Calculated properties

r²SCAN predicts that the point defect Mg(Al) in D03-ordered Fe3Al (site fraction 1/8) has a DOS near E_F (about ±0.4 eV) of 0.747 states/eV per atom, a spin polarisation near the Fermi level of -54.91 %, a total spin magnetic moment of the cell of 60.01 μB and a maximum spin magnetic moment on a single atom of 2.675 μB. HSE06 predicts that BeZn3TeS3 in #160 has a calculated band gap of 2.52 eV. HSE06 predicts that CaMgZn2Al in #119 has a DOS near E_F (about ±0.4 eV) of 0.404 states/eV per atom. HISS+SOC gives the (110) surface of Ba3In2As4 in C2/m (12.5 Å film) (remark: doubtful: it includes the strain energy of another functional's geometry) an E_surf of 0.45 J/m2. MACE-MPA-0 (machine-learned potential) predicts that GdPd2Si in #62 has a formation energy of -0.96 eV per atom. PBEsol predicts that Ge substituting for Al in B20 PtAl in P213 (1 in 16) has a DOS near E_F (about ±0.4 eV) of 0.125 states/eV per atom. r²SCAN gives the point defect Li(Si) in cubic BaSi2 (site fraction 1/32) an a of 6.750 Å, a doped-site bond distance d_avg, averaged over the 3 nearest neighbours of 2.545 Å and a relative variation of the volume per atom of 0.587 %. AM05 predicts that In2Al3Sb5 in I-4m2 has a CBM effective mass of 0.05 m0. MACE-MPA-0 (machine-learned potential) predicts that Si substituting for O (5-fold site) in Cd2SnO4 in Pbam (1 in 16) has a ΔE_sub of 5.46 eV. r2SCAN+D3(BJ)-ATM gives the point defect Ba(La) in LaInO3 in #194 (site fraction 1/6) a total spin magnetic moment of the cell of 1 μB and a maximum spin magnetic moment on a single atom of 0.075 μB. HSE06 gives the (100) surface of Mn2Fe5Al in I4/mmm (9.7 Å film) a calculated band gap of 0.00 eV. HSE06 predicts that the (101) surface of LaSc5Zn4 in P4/mmm (13.1 Å film) has a calculated band gap of 0.00 eV. HSE06 gives the (100) surface of La3Cu2Zn7 in C2/m (8.8 Å film) a DOS near E_F (about ±0.2 eV) of 0.561 states/eV per atom. OFR2 predicts that Zr3Re8Al in #156 (remark: doubtful: it includes the strain energy of another functional's geometry) has a formation energy of -0.29 eV per atom. r²SCAN gives La5YBi2Te4 in #5 an isotropic aggregate V_S of 2.029 km s⁻¹ and a Debye temperature from elastic constants of 207.2 K. SOGGA predicts that Hf4ZrC4N in #160 has a DOS near E_F (about ±0.4 eV) of 0.158 states/eV per atom. M05 predicts that a neutral P-on-Sb antisite (next to 3 Ga and 1 In) in In2Ga3P3Sb2 in Cm (30-atom cell) (remark: doubtful) has a calculated widest DOS gap near the Fermi level E_F of 0.594 eV and a calculated HOMO-LUMO gap of 0.594 eV. HSE06 gives the neutral point defect In(Rh) in RhIn4 in #10 (30-atom supercell) a DOS near E_F (about ±0.4 eV) of 0.410 states/eV per atom. HSEsol gives the (100) surface plane of CrPd4Au4 in #139 (8.4 Å slab) (remark: not the ground state) an E_vac − E_F of 4.94 eV. r²SCAN gives the point defect Au(Fe) (next to 7 Al and 3 Fe) in LaFe5Al7 in #5 (site fraction 1/10) a DOS near E_F (about ±0.4 eV) of 0.472 states/eV per atom, a spin polarisation near the Fermi level of -33.65 %, a total spin magnetic moment of the cell of 20.38 μB and a maximum spin magnetic moment on a single atom of 2.812 μB. BEEF-vdW predicts that the point defect Ni(Cu) in BaCuSn in #194 (site fraction 1/8) (remark: doubtful: it includes the strain energy of another functional's geometry) has a ΔE_sub of 0.20 eV. PBEsol+D3 gives InGa2As2Sb in #44 a calculated band gap of 0.00 eV. r2SCAN+D3(BJ) gives PdCuBr6 in #12 a formation energy of -0.50 eV per atom. PBEsol gives the point defect Rh(Ni) in ilmenite NiTiO3 in #148 (site fraction 1/8) (remark: not the ground state) a total spin magnetic moment of the cell of 13 μB and a maximum spin magnetic moment on a single atom of 1.459 μB.